r²SCAN + transition-state theory with a kT/h prefactor run on regular Si-O bonding site near the all-amorphous interface of La2O3 on SiO2, 2.7 Å into the amorphous SiO2 from interface 1, total charge 0, reaction: Si-O + HCl → Si-Cl + H-O (remark: one path at one site in one model; not checked against measurements) finished: base-10 logarithm of the zero-point-corrected forward rate in s⁻¹ at 125 °C = -24.2, base-10 logarithm of the zero-point-corrected forward rate in s⁻¹ at 400 °C = -8.8, log10 of the reverse-reaction rate per second with zero-point vibrational energy correction, 125 °C = -29.5, log10 of the reverse-reaction rate per second with zero-point vibrational energy correction, 400 °C = -12.0
transition-state theory with Eckart tunneling on PW6B95-D3(BJ)//ωB97X-D3(BJ) run on SiHCl2NH2 + NH3 → SiCl2(NH2)2 + H2 (gas-phase protonolysis) (remark: the same calculation in ωB97M-V missed its lab check on rates) finished: common logarithm of the high-pressure limiting rate coefficient in cm³ molecule⁻¹ s⁻¹ at 100 °C = -31.7, common logarithm of the high-pressure limiting rate coefficient in cm³ molecule⁻¹ s⁻¹ at 200 °C = -28.2, common logarithm of the high-pressure limiting rate coefficient in cm³ molecule⁻¹ s⁻¹ at 300 °C = -25.8, common logarithm of the high-pressure limiting rate coefficient in cm³ molecule⁻¹ s⁻¹ at 400 °C = -24.1
r²SCAN+rVV10 on rev-vdW-DF2 geometries run on bare Pt(111) substrate, ordered monolayer of the alkyne C12H5F17 (R-C≡CH → RCC* + ½ H2, R = 1H,1H,2H,2H-perfluorodecyl), 3.75 molecules per nm², 1 per cell (remark: not checked against measurements) finished: monolayer formation energy per molecule from the uncoated substrate and the vapor (negative values favorable) = -2.21 eV, work function of the surface without the monolayer = 5.83 eV
r2SCAN meta-GGA run on MoSi2 [I4/mmm, No. 139], cleavage through a sheet of Ti on Mo sites in the (001) plane, C11b structure, 2.44 Ti per nm² or 1 per 4 primitive cells of the plane, neutral cell, cut between atomic planes 1.33 Å apart, with Si outermost on both sides (remark: not checked against measurements) finished: segregation energy per Ti atom from the bulk to the relaxed fracture surface (negative for an embrittler) = -0.89 eV, relative change in relaxed cleavage energy compared with the pristine crystal = -7.0 %, Griffith work of fracture after relaxation (both fracture surfaces together) = 4.58 J/m^2
ωB97M-V/C-PCM//B3LYP-D4 run on reaction of the HF2⁻ anion with MoO2(OH)–OMoO2OH (model compound for MoO3) that cleaves the Mo–O linkage in water, 1 further explicit water, etchant at 1 mol/L, a path on which the metal first binds the new group (remark: this method missed its lab check; the change with temperature is unreliable; the metal has fewer neighbors than in many solids, so may react far more easily than its film; the metal may hold too few waters; with so few waters the barrier may be far off; ωB97M-V's barriers on metals are below measured ones; forms with a further bridge, which can be much lower, were left out) finished: log10 of the per-bond transition state theory rate in s⁻¹ at 80 °C in 1 M etchant = 8.0
r²SCAN+rVV10 on rev-vdW-DF2 geometries run on bare RuO2(110), ordered monolayer of the carboxylic acid C5H10O2 (R-COOH → RCOO* + H*, R = butyl, H* on a surface anion) (remark: this kind of calculation missed its lab check; r2SCAN+rVV10's magnetism here may be an artefact; at one density or more, not every molecule is bonded to the surface; at one density or more, protons moved, so the layer isn't quite the equation's product; at one density or more, without spin, though the layer may be magnetic) finished: surface coverage that minimizes the energy per molecule (out of 2.55, 3.4 and 5.1) = 2.55 molecules/nm²
TASK run on nitrogen vacancy with added hydrogen near the interface between Si3N4 and (001) silicon, 0.3 Å into the amorphous Si3N4 from interface 1 (remark: one site in one model; a metastable level in HSE06; the passivant doesn't stay bonded at the defect; the defect moves or rebonds away from this site; includes a wider rearrangement of the stack; the same calculation in HSE06 missed its lab check) finished: energy of the +2/+1 charge transition level above the valence-band maximum of silicon = 0.53 eV
r²SCAN ΔSCF on r²SCAN+rVV10 geometries run on bare Cu2O(111), C atom (bonded to O and 2 C; one of 2 alike) of intact adsorbed acetylacetone (enol), coverage 0.81 per nm² (remark: not checked against measurements; another termination may be more stable; the surface is metastable, as it has a lower form; includes a rearrangement of the slab) finished: initial-state part of the C 1s shift (relative to C bonded to O and 2 C in gaseous Hacac, C-O 1.25 Å, C-C 1.43 to 1.50 Å) = 1.49 eV
HSE06 hybrid DFT run on PbZrO3 [Pbam, No. 55], bromine atom occupying an oxygen lattice site (Br_{O}), on the 4f site with 2 Zr neighbours at a mean 2.05 Å finished: d_min(Br–Zr), q = +1 = 2.57 Å, Br displacement from the ideal lattice site, charge state +1 = 0.15 Å, d_min(Br–Zr), q = -1 = 2.61 Å, Br displacement from the ideal lattice site, charge state -1 = 0.15 Å
DD-PBE0 on HSE06 geometries run on monoclinic ZrO2 [P21/c], Mo on Zr's site, charge +1, spin 1/2, about C1 symmetry, nucleus: Mo with 7 O at 1.88 to 2.31 Å, part of the defect and with the most spin (remark: not checked against measurements) finished: quadrupole coupling constant e²qQ/h of ⁹⁵Mo = 10.4 MHz
a mean-field microkinetic model on r²SCAN+rVV10//rev-vdW-DF2 (worse than guessing on published processes) run on CoSi2 film grown by thermal ALD from sequential CoH(PF3)4 and Si3H8 exposures, in that order, on Co/Si-terminated CoSi2(110), doses: 10 Pa for 2 s then 100 Pa for 10 s, with 5 s purges (remark: this model missed its lab check; growth from the precursor alone may be false; some by-products' volatility is assumed; no growth of CoSi2; that may be false, as this functional puts deposition too far uphill) finished: net Co growth per cycle at 400 °C = 0.00 atoms/nm², net Si growth per cycle at 400 °C = 0.00 atoms/nm²
LAK with a full core hole on r²SCAN geometries run on amorphous In-Ga-Zn oxide (In:Ga:Zn = 2:3:1), O atom (of a hydroxyl; neighbours Ga at 1.86 Å (which has 4 O), In at 2.11 Å (6 O); H at 1.023 Å; 1.02 Å from the defect) at interstitial H (charge +1; as a hydroxyl; nearest metals Ga at 2.3 Å, In at 2.6 Å, In at 2.7 Å, In at 2.9 Å and In at 2.9 Å) (remark: such values missed their lab check; a learned potential made the glass) finished: change in oxygen K-edge X-ray absorption onset energy from that of the same atom without the defect = 1.34 eV, defect-induced shift of the same atom's O K-edge absorption centroid = 0.98 eV
r²SCAN ΔSCF on r²SCAN+rVV10 geometries run on α-cristobalite SiO2(101) slab with single (Q3) silanols at a coverage of 4.9 nm⁻², Si atom (in a molecule with no bond to the surface; bonded to 3 H and N) of intact adsorbed SiH3(NMe2), coverage 0.61 per nm² (remark: its lab check passed, but had no case like this) finished: E_B(Si 2p3/2) (adsorbate-free surface E_vac = 0, calibrated to one experimental line) = 106.85 eV, E_B(Si 2p3/2) − E_B(substrate Si 2p3/2) = -1.80 eV, initial-state contribution to the Si 2p3/2 core-level shift relative to the substrate peak = -1.60 eV, Si 2p3/2 core-level shift from the substrate line (final-state part only) = -0.20 eV
TASK run on single oxygen vacancy flanked by 2 N that substitute for 2 O, near the interface of amorphous Al2O3 on amorphous InGaZnO4, 2.4 Å into the amorphous InGaZnO4 from interface 1 (remark: one site in one model; a metastable level in HSE06; the glass itself may hold the carrier; involves a charge at which two N have bonded as N2 or its anion; a nearby site is lower; a lower state of another sort isn't counted; the defect moves or rebonds away from this site; includes a wider rearrangement of the stack; the same calculation in HSE06 missed its lab check) finished: trap energy E_T − E_V for the +2/+1 transition, with respect to the a-InGaZnO4 valence band = 2.05 eV
r²SCAN ΔSCF run on cubic BAs [F-43m], Si on As's site next to Si on B's site, charge 0, atom: As with 3 B at 2.06 Å and 1 Si at 2.28 Å, 2.3 Å from the defect (remark: such values missed their lab check; one k-point can split like atoms by about 0.3 eV) finished: As 3d XPS chemical shift relative to the defect-free host = 0.12 eV, As 3d initial-state CLS vs. defect-free bulk = 0.15 eV, final-state term of the As 3d CLS (referenced to the defect-free bulk) = -0.03 eV
ωB97X-D3(BJ) run on the gas-phase insertion SiCl(CH3)3 + SiHCl → CH3SiHClSiCl(CH3)CH3 finished: Hirshfeld charge on the less positive Si at the reaction site in the product = 0.25 e, Hirshfeld charge on the more positive Si at the reaction site in the product = 0.28 e
r²SCAN on HSE06 geometries run on w-AlN, zinc-magnesium pair (Zn_{Al}–Mg_{Al}), charge 0, spin 1, about Cs symmetry, nucleus: N with 2 Al at 1.88 Å, 1 Mg at 2.06 Å and 1 Zn at 2.06 Å, with the most spin finished: ¹⁴N NQCC = 4.47 MHz, spin-up minus spin-down electron count in the atom's Voronoi cell = 0.589 electrons
PBEsol + Kubo-Greenwood run on NiSi [Pnma], randomly placed Mg atoms on Si sites, 12.0 per 100 lattice sites, or 24% of the Si sites, atoms at rest, averaged over directions (remark: a cell changed shape, which a film might not allow) finished: residual electrical resistivity = 103 uOhm cm, ρ_res/c (c = defect concentration) = 8.6 μΩ cm per % of sites
LAK on r²SCAN geometries run on amorphous phase of In-Ga-Zn-O with 1:3:2 cation stoichiometry, O atom (bonded to 2 In, 1 Ga and 1 Zn; 2.93 Å from the defect) at an O vacancy (charge 0; the missing O was bonded to 2 In, 1 Ga and 1 Zn; nearest metals In at 1.8 Å, Zn at 1.9 Å, In at 2.3 Å, Zn at 3.2 Å and Ga at 3.2 Å) (remark: such values missed their lab check; a learned potential made the glass; includes a lasting rearrangement of the glass) finished: C_Q(¹⁷O) = 2.34 MHz
transition-state theory on HSE06-D3(BJ)//r²SCAN+rVV10 with a CCSD(T) cluster correction run on (0001) surface of β-Si3N4 terminated by Cl (6.0 nm⁻²) and NH (6.0 nm⁻²), etch step (*N)SiCl3 + HF(g) → *NH + SiCl3F(g) (HF breaking the last Si-N back bond; once the site has reacted with 2 HCl), 1.50 nm² cell (remark: r2SCAN+rVV10 missed its lab check on barriers; a higher saddle may lie on the way; includes the strain of a crowded layer) finished: base-10 logarithm of the reaction rate in s⁻¹ per unoccupied site, starting from the gaseous reactant at 1 Torr and 25 °C = -11.2, base-10 logarithm of the reaction rate in s⁻¹ per unoccupied site, starting from the gaseous reactant at 1 Torr and 250 °C = -5.5, base-10 logarithm of the reaction rate in s⁻¹ per unoccupied site, starting from the gaseous reactant at 1 Torr and 600 °C = -2.3, common logarithm of the rate coefficient in s⁻¹ for crossing the barrier from the adsorbed state at 25 °C = -3.9
r²SCAN molecular dynamics run on Mo(110), with half a layer of O in threefold hollows (2×1), then modified (added Cl: 3.6 per nm²), recoil ejection of Cl from the surface, kick along the outward normal to the Cl atom, which has 3 Cl-Mo bonds to the surface and is outermost, 1.12 nm² cell at 0 K, one trajectory after a recoil of 4.289 eV finished: height of the Cl atom above its initial position at 10.69 fs = 0.50 Å, height of the Cl atom above its initial position at 23.83 fs = 1.03 Å, height of the Cl atom above its initial position at 40.06 fs = 1.56 Å, height of the Cl atom above its initial position at 58.06 fs = 2.03 Å, height of the Cl atom above its initial position at 82.06 fs = 2.54 Å
r²SCAN+rVV10 run on GaN(10-10) slab with 2.0 HBr per nm² adsorbed on its originally bare surface, 0.99 nm² cell finished: shift of the vacuum level from the unmodified surface, relative to the potential deep in the slab = 0.75 eV
RPBE ΔSCF on r²SCAN+rVV10 geometries run on adsorbate-free Ir(111), surface Ir atom (bonded to 9 Ir, and to Cl of the adsorbate; level with the adsorbate-free surface's top heavy atom; one of 3 alike) beside the adsorbed product of the step TiCl4 → TiCl3* + Cl*, coverage 0.98 per nm² (remark: its lab check passed, but had no case like this; the product may have lower forms) finished: Ir 4f7/2 core-level binding energy relative to E_F (calibrated against one experimental peak) = 60.44 eV, E_B(Ir 4f7/2) − E_B(substrate Ir 4f7/2) = -0.37 eV
HSE06 (relaxed in HSE06) run on single H₂O (molecular or dissociated into 2 OH) in a-GaZnO (Ga:Zn = 1:2), mean over sites beside voids (remark: a learned potential made the glass; not checked against measurements, and a related check on crystals missed) finished: energy change on splitting the molecule into two hydroxyl groups = -0.43 eV